Crystal; Space group; Case; Functional; Result; experiment
WPd₇; I4/mmm, #139; copper replacing palladium (next to 8 Pd and 4 W), 14.3% Cu-doped; rev-vdW-DF2; density of states within about 0.4 eV of the Fermi level 0.953 states/eV per atom; -
Cs₂NH₅; Cm, #8; -; r2SCAN meta-GGA; formation energy -0.29 eV per atom; -
FeB; Pnma; -; DFT (PBEsol); magnetic moment 0.56 μB per atom; saturation moment per atom 0.56 μB (extrapolated to 0 K)
Zn4SSe3; Cm; neutral Se vacancy (site 3 of 3), 32-atom cell, from the pure elements; DFT (PBEsol); formation energy 3.47 eV; -
MgZrTa₂O₈; P2, #3; nitrogen replacing oxygen (site 2 of 4), substituted fraction x = 1/16; DFT (PBEsol); theoretical gap between filled and empty levels 0.472 eV; -
ordered Ca₂Ir₂GaSi₀.₅Ge₀.₅; I4mm, #107; -; GAM; formation energy -0.44 eV per atom; -
In₆AlP₄As₃; Cm, #8; neutral vacancy on the indium sublattice (site 5 of 6), 42-atom cell, chemical potentials of the pure elements; SevenNet-l3i5 (machine-learned potential); formation energy 2.06 eV; -
ThOHCl; R-3m, #166; sheet, 2-layer stack; r²SCAN+D3(BJ); hole mass (harmonic mean over directions) 4.371 m_e; -